Crystal & System & Method & Highest single-atom vibrational wavenumber with all other atoms frozen [cm^-1] & Middle principal Einstein frequency of the atom with the rest of the lattice held fixed [cm^-1] & Single-atom vibrational frequency in the softest direction with all other atoms frozen [cm^-1] \\
\hline
bixbyite Sc$_{2}$O$_{3}$ & V$_{\mathrm{O}}$–Al$_{\mathrm{Sc}}$, charge +1, C1 symmetry, atom: the defect's Al, with 5 O as neighbours & r2SCAN meta-GGA & 429 & 403 & 352 \\